Calculated properties

Compound; Space group; Method; Result
D023 Cu3Zn; I4/mmm; r²SCAN; ρλ product along the least favorable axis 10.7 ×10⁻¹⁶ Ω m²
Zn3AgMg4; R-3m, rhombohedral; r²SCAN; ρλ product along the least favorable axis 10.7 ×10⁻¹⁶ Ω m²
Fe4Ir; I4/m; r²SCAN; "ρλ product along the least favorable axis 13.4 ×10⁻¹⁶ Ω m²; degree of spin polarization of the current 40 %"
Mg5Au; Cmcm; r²SCAN; ρλ product along the least favorable axis 16.5 ×10⁻¹⁶ Ω m²
PtNiLa2; P21/m, monoclinic; r²SCAN; ρλ product along the least favorable axis 17.2 ×10⁻¹⁶ Ω m²
Ga6AuY; P4/mmm, tetragonal; r²SCAN; ρλ product along the least favorable axis 38.7 ×10⁻¹⁶ Ω m²
Y3Mg3Pt2Cu; P-62m; r²SCAN; ρλ product along the least favorable axis 25.0 ×10⁻¹⁶ Ω m²
TiCuAs2; P4/nmm; r²SCAN; ρλ product along the least favorable axis 39.1 ×10⁻¹⁶ Ω m²
Rh3Zr2Ge; P63/mmc, hexagonal; r²SCAN; ρλ product along the least favorable axis 22.8 ×10⁻¹⁶ Ω m²
BaPd2Ga3; Cmcm; r²SCAN; ρλ product along the least favorable axis 25.7 ×10⁻¹⁶ Ω m²
Al2GaZnLa; I-4m2, tetragonal; r²SCAN; ρλ product along the least favorable axis 41.1 ×10⁻¹⁶ Ω m²
Ti3Cu5; Fmmm; r²SCAN; "ρλ product along the least favorable axis 18.2 ×10⁻¹⁶ Ω m²; degree of spin polarization of the current -26 %"
Ga2Au2Cu3; C2/m, monoclinic; r²SCAN; ρλ product along the least favorable axis 11.7 ×10⁻¹⁶ Ω m²
BiGaCa4; C2/c, monoclinic; r²SCAN; "ρλ product along the least favorable axis 320 ×10⁻¹⁶ Ω m²; degree of spin polarization of the current 2 %"
Ni2Y6N; P21/c, monoclinic; r²SCAN; ρλ product along the least favorable axis 34.8 ×10⁻¹⁶ Ω m²
Zn5AuNi4; P4/mmm, tetragonal; r²SCAN; ρλ product along the least favorable axis 12.2 ×10⁻¹⁶ Ω m²
V5Si3; I4/mcm; r²SCAN; ρλ product along the least favorable axis 17.1 ×10⁻¹⁶ Ω m²
Pt6RhRu2; C2/m, monoclinic; r²SCAN; ρλ product along the least favorable axis 7.62 ×10⁻¹⁶ Ω m²
V2CrCo; P4/mmm; r²SCAN; "ρλ product along the least favorable axis 10.6 ×10⁻¹⁶ Ω m²; degree of spin polarization of the current 24 %"
GaCa8Ge2; C2/m, monoclinic; r²SCAN; "ρλ product along the least favorable axis 107 ×10⁻¹⁶ Ω m²; degree of spin polarization of the current 41 %"
Zr4C3N; R-3m; r²SCAN; ρλ product along the least favorable axis 39.8 ×10⁻¹⁶ Ω m²
CuZr2Sb3; P-4m2, tetragonal; r²SCAN; ρλ product along the least favorable axis 56.5 ×10⁻¹⁶ Ω m²
Fe5VTa2B2; P4/mbm, tetragonal; r²SCAN; "ρλ product along the least favorable axis 85.3 ×10⁻¹⁶ Ω m²; degree of spin polarization of the current 12 %"
Zn3Ni2La4; C2/m, monoclinic; r²SCAN; ρλ product along the least favorable axis 22.1 ×10⁻¹⁶ Ω m²
Zr2O; P-3m1, trigonal; r²SCAN; ρλ product along the least favorable axis 24.9 ×10⁻¹⁶ Ω m²
Rh2CuSe4; C2/m, monoclinic; r²SCAN; ρλ product along the least favorable axis 31.2 ×10⁻¹⁶ Ω m²
Rh4Ir5Pt; C2/m; r²SCAN; ρλ product along the least favorable axis 6.21 ×10⁻¹⁶ Ω m²
Zn2Ir4HfMg; P4/mmm, tetragonal; r²SCAN; ρλ product along the least favorable axis 12.4 ×10⁻¹⁶ Ω m²
Au2HfCa; P4/mmm, tetragonal; r²SCAN; ρλ product along the least favorable axis 28.3 ×10⁻¹⁶ Ω m²
InCoYLa2; P4/mmm, tetragonal; r²SCAN; ρλ product along the least favorable axis 26.3 ×10⁻¹⁶ Ω m²
AlGa2Pt4Y; R-3m, rhombohedral; r²SCAN; ρλ product along the least favorable axis 36.0 ×10⁻¹⁶ Ω m²
Rh2FeMgC; P4/mmm, tetragonal; r²SCAN; ρλ product along the least favorable axis 24.7 ×10⁻¹⁶ Ω m²